DFT results

crystal & method & remark & reaction enthalpy at 298 K [kJ/mol] \\
\hline
gas-phase reaction Zn(C2H5)Cl → ZnHCl + C2H4 & r2SCAN-D4//PBE0-D3(BJ) & not checked against measurements & 112.8 \\